Calculated properties

Crystal & Case & Functional & Remark & Increase in s-electron count within the atomic sphere relative to the same atom without the defect \\
\hline
amorphous oxide of Ga and Zn in the atomic ratio 5:1 & Ga atom (with a share of the trapped electrons; neighbours O at 1.84, 1.92 and 1.98 Å; nearest metal Ga at 2.40 Å; 1.66 Å from the defect) at an O vacancy holding one H (charge -1; as H on metal; the missing O was bonded to 3 Ga; nearest metals Ga at 1.6 Å, Ga at 1.7 Å, Ga at 2.1 Å, Ga at 3.2 Å and Ga at 3.6 Å) & r2SCAN & a learned potential made the glass; metals trap two of the electrons & 0.11 \\
amorphous oxide of In and Ga in the atomic ratio 1:1 & Ga atom (with a share of the trapped electrons; neighbours O at 1.89, 1.92 and 1.94 Å; nearest metal In at 2.60 Å; 1.66 Å from the defect) at an O vacancy with one H 2.1 Å away (charge -1; as H on metal; the missing O was bonded to 3 Ga; the metals nearest to the vacant site are Ga at 1.7 Å, In at 1.7 Å, Ga at 2.7 Å, Ga at 3.3 Å and Ga at 3.4 Å) & r2SCAN & a learned potential made the glass; metals trap two of the electrons, and in HSE06 such forms are almost never as stable as charge +1; includes a lasting rearrangement of the glass & 0.11 \\